First-principles data

| crystal | system | functional | largest harmonic wavenumber from the guest-only partial Hessian (sheet frozen) [cm⁻¹] | 2nd highest harmonic normal-mode frequency of the guest with all host atoms fixed [cm⁻¹] | 3rd highest harmonic vibrational frequency of the guest (sheet fixed) [cm⁻¹] |
|---|---|---|---|---|---|
| one F atom interacting with a free-standing 1H-WS2 monolayer containing one V_S on its top face | landing position, incidence from above | r²SCAN+rVV10 | 392 | 325 | 247 |